HSE gives Au on the Si site (AuSi) in beta-trisilicon tetranitride (net spin moment: 2 μB for charge +1, 1 μB for charge 0) (remark: the spin is unsure) a total mass-weighted distortion ΔQ (+1/0) of 1.08 amu^½ Å and a ΔR<sub>max</sub> between charge states +1 and 0 of 0.13 Å.

HISS gives Te on the O site (TeO) in monoclinic hafnium(IV) oxide (P2<sub>1</sub>/c) (on O bonded to 3 Hf at 2.08 Å on average, magnetization 0 μB per cell at charge +2 and 1 μB per cell at charge +1) (remark: it has rearranged away from the named sites; one charge is never the lowest (negative U)) a total mass-weighted distortion ΔQ (+2/+1) of 5.88 amu^½ Å and a ΔR<sub>max</sub> between charge states +2 and +1 of 0.36 Å.